Calculated properties

Task: estimate the r²SCAN result for hexagonal CW (space group P-6m2, hexagonal) (+3% isotropic strain within the (11-20) plane).
Answer: density of states within about 0.2 eV of the Fermi level 0.122 states/eV per atom, energy relative to the unstrained cell 51.25 meV/atom and mean in-plane stress, positive in tension 25.30 GPa

Task: estimate the MS-B86bl result for NbPt2Zn (space group P4/mmm, tetragonal).
Answer: density of states within about 0.2 eV of the Fermi level 0.695 states/eV per atom and mean Fermi velocity 3.573 10⁵ m/s

Task: estimate the rMS-RPBEl result for Ge2S2SeTe (space group P3m1, trigonal) (with the lattice vectors of Sn2S2SeTe).
Answer: density of states within about 0.2 eV of the Fermi level 0.656 states/eV per atom

Q: What does r²SCAN give for CuGaMg4 (space group I422, tetragonal) (+3% isotropic strain within the (100) plane)?
A: The density of states within about 0.2 eV of the Fermi level is 0.327 states/eV per atom, the energy relative to the unstrained cell is 5.531 meV/atom and the mean in-plane stress, positive in tension is 1.695 GPa.